CHC* → CH* + C* on Ru(10-15)
functional: optB88-vdW//rev-vdW-DF2
remark: the same calculation in rev-vdW-DF2 missed its lab check
E_TS − E_IS, with the adsorbed reactant as initial state: 1.32 eV

*CH3NH → *CH3N + *H over Mo(110)
functional: optB88-vdW//rev-vdW-DF2
remark: the same calculation in rev-vdW-DF2 missed its lab check
E_TS − E_IS, with the adsorbed reactant as initial state: 0.44 eV